First-principles data

4H-SiC(0001):H, neutral B atom on Si's site, 0.98 nm² surface cell by rev-vdW-DF2//r2SCAN+rVV10 (remark: r2SCAN+rVV10 missed its lab check) → segregation energy from the fifth atomic layer to the top atomic layer (negative if favourable) -0.15 eV, total-energy difference E3 − E5 for segregation from the fifth to the third atomic layer 0.04 eV, segregation energy from the fifth atomic layer to the top atomic layer, with that site's H gone to the gas as ½ H2 (negative if favourable) -1.38 eV
4H-SiC(11-20):H, neutral Al atom on Si's site, 1.07 nm² surface cell by HSE06-D3(BJ)//r2SCAN+rVV10 (remark: r2SCAN+rVV10 missed its lab check; its electronic state is in doubt) → segregation energy from the fifth atomic layer to the top atomic layer (negative if favourable) 0.34 eV, segregation energy from the fifth atomic layer to the second atomic layer (negative if favourable) 0.10 eV, total-energy difference E3 − E5 for segregation from the fifth to the third atomic layer -0.01 eV, segregation energy from the fifth atomic layer to the fourth atomic layer (negative if favourable) 0.00 eV, segregation energy from the fifth atomic layer to the top atomic layer, with that site's H gone to the gas as ½ H2 (negative if favourable) -1.04 eV
4H-SiC(000-1):H, neutral N atom on C's site, 0.98 nm² surface cell by r2SCAN+rVV10 (remark: this method missed its lab check; its electronic state is in doubt) → segregation energy from the fifth atomic layer to the top atomic layer (negative if favourable) 0.66 eV
adsorbate-free AlN(11-20), neutral Ga atom on Al's site, 1.07 nm² supercell by rev-vdW-DF2//r2SCAN+rVV10 (remark: r2SCAN+rVV10 missed its lab check) → segregation energy from the fifth atomic layer to the top atomic layer (negative if favourable) -0.34 eV, segregation energy from the fifth atomic layer to the second atomic layer (negative if favourable) 0.03 eV, segregation energy from the fifth atomic layer to the third atomic layer (negative if favourable) -0.03 eV, segregation energy from the fifth atomic layer to the fourth atomic layer (negative if favourable) 0.00 eV